Mg2Sc3Ag in P4/mmm, neutral Mg vacancy, 24-atom cell
functional: optB88-vdW
density of electronic states g(E) within roughly 0.4 eV on either side of the Fermi level: 1.216 states/eV per atom

W₃TaS₃Se₅ in Cm
functional: rVV10
density of electronic states g(E) within roughly 0.4 eV on either side of the Fermi level: 0.330 states/eV per atom

tantalum digermanide (TaGe₂) in P3₁12, neutral Ge vacancy (VGe), 27 atoms per supercell
functional: DFT-PBEsol
density of electronic states g(E) within roughly 0.4 eV on either side of the Fermi level: 0.336 states/eV per atom

NiPd₂Pt₂Co₃ in P-4m2
functional: DFT-PBEsol
density of electronic states g(E) within roughly 0.4 eV on either side of the Fermi level: 1.264 states/eV per atom
spin polarization around the Fermi energy: -57.59 %
maximum atom-resolved spin moment: 1.897 Bohr magnetons

La3Fe2Cu2Si4 in Immm, neutral Fe vacancy, 33-atom cell
functional: r²SCAN+rVV10
density of electronic states g(E) within roughly 0.4 eV on either side of the Fermi level: 0.655 states/eV per atom

Cu₆MgO₈ in Fm-3m, neutral antisite Mg on the Cu sublattice (MgCu), 30 atoms per supercell
functional: HISS
density of electronic states g(E) within roughly 0.4 eV on either side of the Fermi level: 0.307 states/eV per atom

In₂Ag₃Au₂ in C2/m, Cu substituting for Ag (CuAg) (next to 5 Ag, 4 Au and 3 In), 1 out of 12
functional: hybrid DFT (HSE06)
density of electronic states g(E) within roughly 0.4 eV on either side of the Fermi level: 0.222 states/eV per atom

Sc3MoN4 in P2/c, neutral Sc vacancy (site 2 of 3), 32-atom cell
functional: DFT-PBEsol
density of electronic states g(E) within roughly 0.4 eV on either side of the Fermi level: 0.237 states/eV per atom

NbHf₂Al₄C₆ in R-3m
functional: N12
density of electronic states g(E) within roughly 0.4 eV on either side of the Fermi level: 0.185 states/eV per atom

Ga₃Zn₄AgSr₂ in P-4m2
functional: DFT-PBEsol
density of electronic states g(E) within roughly 0.4 eV on either side of the Fermi level: 0.430 states/eV per atom

Ga₂Cu₂Y in I4/mmm
functional: BEEF-vdW
density of electronic states g(E) within roughly 0.4 eV on either side of the Fermi level: 0.490 states/eV per atom

BiAg₃Se₄ in C2/m
functional: hybrid DFT (HSE06)
density of electronic states g(E) within roughly 0.4 eV on either side of the Fermi level: 0.305 states/eV per atom

Ru₃WGe₄ in R3
functional: AM05
density of electronic states g(E) within roughly 0.4 eV on either side of the Fermi level: 0.627 states/eV per atom

V₅TaC₆ in C2/m, neutral vanadium vacancy (Vac_V) (site 3 of 3), 36 atoms per supercell
functional: DFT (r2SCAN)
density of electronic states g(E) within roughly 0.4 eV on either side of the Fermi level: 0.456 states/eV per atom

Sc₃PTe in P2₁/m, Se substituting for Te (SeTe), 1 out of 6
functional: DFT-PBEsol
remark: doubtful: it relaxed to a cell whose proportions differ from the given one's by over 8%
density of electronic states g(E) within roughly 0.4 eV on either side of the Fermi level: 0.809 states/eV per atom

Sc4Pt2PdAg in R-3m, neutral Sc-on-Ag antisite, 32-atom cell
functional: hybrid DFT (HSE06)
density of electronic states g(E) within roughly 0.4 eV on either side of the Fermi level: 0.569 states/eV per atom

C54 titanium disilicide
functional: hybrid DFT (HSE06)
density of electronic states g(E) within roughly 0.4 eV on either side of the Fermi level: 0.275 states/eV per atom

Ru6NiAl7 in R-3, Sn substituting for Al (next to 2 Ni and 6 Ru), 1 in 14
functional: hybrid DFT (HSE06)
density of electronic states g(E) within roughly 0.4 eV on either side of the Fermi level: 0.352 states/eV per atom

Al₄Ni₅Sc in P4/mmm, Ag substituting for Ni (AgNi) (14-fold site), 1 out of 20
functional: DFT (LDA)
density of electronic states g(E) within roughly 0.4 eV on either side of the Fermi level: 0.497 states/eV per atom

SnMo₃S₄Se₄ in P3m1
functional: SG4
density of electronic states g(E) within roughly 0.4 eV on either side of the Fermi level: 0.158 states/eV per atom

Ga₂Ni₄YLa in P-6m2
functional: hybrid DFT (HSE06)
density of electronic states g(E) within roughly 0.4 eV on either side of the Fermi level: 0.447 states/eV per atom

Ta4FePt in P4/mcc, neutral Pt vacancy, 24-atom cell
functional: DFT (r2SCAN)
density of electronic states g(E) within roughly 0.4 eV on either side of the Fermi level: 0.948 states/eV per atom

manganese aluminum (MnAl) in Pm-3m, Be substituting for Mn (BeMn), x_Be = 25%
functional: DFT (r2SCAN)
density of electronic states g(E) within roughly 0.4 eV on either side of the Fermi level: 0.466 states/eV per atom
spin polarization around the Fermi energy: -54.02 %
net spin magnetic moment per cell: 9.289 Bohr magnetons
maximum atom-resolved spin moment: 3.228 Bohr magnetons

Cu5AgSn2Sb2 in Pm
functional: DFT (r2SCAN)
density of electronic states g(E) within roughly 0.4 eV on either side of the Fermi level: 0.358 states/eV per atom
VRH shear modulus G: 16.18 GPa
aggregate Young's modulus Y (VRH): 45.83 GPa
max. Γ phonon freq. (computed cell): 178.3 cm⁻¹
enthalpy of mixing ΔH_mix from the P21/m end members Ag₃SnSb and Cu₃SnSb: 23.71 meV atom⁻¹
Poisson's ratio (Hill): 0.416